Calculated properties

Formula  Space group  System  Method  Result
HfTiO4  P-1  O 1s core level, reference: IrO2, in space group 136  DFT (r2SCAN)  BE relative to the VBM 527.74 eV; ΔBE -2.26 eV; initial-state contribution to the core-level shift -3.62 eV; core-hole screening contribution to the binding energy shift 1.35 eV
barium pyrovanadate  P-1  vanadium 2p3/2 core state  hybrid DFT (HSE06)  BE relative to the VBM 513.83 eV
ordered GeSe0.875S0.125  P-1  germanium 3d core state, reference: germanium, in space group 227  DFT (r2SCAN)  BE relative to the VBM 29.81 eV; ΔBE 0.45 eV; initial-state contribution to the core-level shift 0.07 eV; core-hole screening contribution to the binding energy shift 0.38 eV
tetragonal barium peroxide  -  barium 3d5/2 core state  hybrid DFT (HSE06)  BE relative to the VBM 774.14 eV
delafossite copper indium oxide  -  copper 2p core state, reference: copper, in space group 225  DFT (r2SCAN)  BE relative to the VBM 932.12 eV; ΔBE -0.58 eV; initial-state contribution to the core-level shift -1.75 eV; core-hole screening contribution to the binding energy shift 1.17 eV
clinopyroxene MgGeO3  C2/c  Ge 3d core level, reference: germanium, in space group 227  DFT (r2SCAN)  BE relative to the VBM 29.25 eV; ΔBE -0.11 eV; initial-state contribution to the core-level shift -1.48 eV; core-hole screening contribution to the binding energy shift 1.38 eV
RbMnC3N3  P21/c  rubidium 3d core state, reference: rubidium, in space group 229  DFT (r2SCAN)  BE relative to the VBM 110.94 eV; ΔBE -1.06 eV; initial-state contribution to the core-level shift -2.60 eV; core-hole screening contribution to the binding energy shift 1.54 eV
Al2Ge2O7  C2/c  Ge 3d5/2 core level  hybrid DFT (HSE06)  BE relative to the VBM 28.55 eV
orthorhombic calcium titanium oxide  -  titanium 2p core state, reference: titanium, in space group 194  DFT (r2SCAN)  BE relative to the VBM 455.05 eV; ΔBE 1.25 eV; initial-state contribution to the core-level shift -0.51 eV; core-hole screening contribution to the binding energy shift 1.76 eV
magnesium boron nitride  P4/mmm  nitrogen 1s core state  hybrid DFT (HSE06)  BE relative to the VBM 395.82 eV
Ba2CaS3  Immm  S 2p core level, reference: 2H-TaS2, in space group 194  DFT (r2SCAN)  BE relative to the VBM 159.56 eV; ΔBE -1.25 eV; initial-state contribution to the core-level shift -2.14 eV; core-hole screening contribution to the binding energy shift 0.89 eV
hafnium zirconium nitride (Hf2ZrN4)  Cmcm  hafnium 4f core state, reference: hafnium, in space group 194  DFT (r2SCAN)  BE relative to the VBM 14.34 eV; ΔBE 0.14 eV; initial-state contribution to the core-level shift -1.05 eV; core-hole screening contribution to the binding energy shift 1.18 eV
HfTi3O8  P-1  Ti 2p3/2 core level  hybrid DFT (HSE06)  BE relative to the VBM 455.48 eV
kesterite-type copper zinc tin sulfide  -  sulfur 2p3/2 core state  hybrid DFT (HSE06)  BE relative to the VBM 161.33 eV
Ba5Y8Mn4O21  I4/m  Ba 3d core level, reference: barium, in space group 229  DFT (r2SCAN)  BE relative to the VBM 780.35 eV; ΔBE -0.15 eV; initial-state contribution to the core-level shift -1.80 eV; core-hole screening contribution to the binding energy shift 1.65 eV
NdHF10B2  P21/m  fluorine 1s core state  hybrid DFT (HSE06)  BE relative to the VBM 680.66 eV
Ba2InNbO6  Fm-3m  In 3d5/2 core level  hybrid DFT (HSE06)  BE relative to the VBM 439.20 eV
Cu2BaSi2O7  Pnma  barium 3d core state, reference: barium, in space group 229  DFT (r2SCAN)  BE relative to the VBM 779.17 eV; ΔBE -1.33 eV; initial-state contribution to the core-level shift -3.53 eV; core-hole screening contribution to the binding energy shift 2.20 eV
Al3BN4  Cm  nitrogen 1s core state, reference: TiN, in space group 225  DFT (r2SCAN)  BE relative to the VBM 395.23 eV; ΔBE -1.94 eV; initial-state contribution to the core-level shift -3.56 eV; core-hole screening contribution to the binding energy shift 1.62 eV
gadolinium cuprate  I4/mmm  copper 2p3/2 core state  hybrid DFT (HSE06)  BE relative to the VBM 929.78 eV
Mg3Nb6O11  P-3m1  O 1s core level  hybrid DFT (HSE06)  BE relative to the VBM 529.68 eV
orthorhombic lanthanum gallate  -  lanthanum 3d5/2 core state  hybrid DFT (HSE06)  BE relative to the VBM 827.24 eV
InZnAsTe  R3m  indium 3d5/2 core state  hybrid DFT (HSE06)  BE relative to the VBM 441.31 eV
BaPdCr2O8  P-3  Ba 3d5/2 core level  hybrid DFT (HSE06)  BE relative to the VBM 774.56 eV